Calculated properties

* Al2NP (P3m1), (11-20) surface, 5.2 Å film: r2SCAN E_surf 0.80 J m⁻²
* (010) In2Hf2O7 surface (C2/m, no. 12), 13.5-Å-thick slab: SevenNet-l3i5 (machine-learned potential) E_surf 0.83 J m⁻²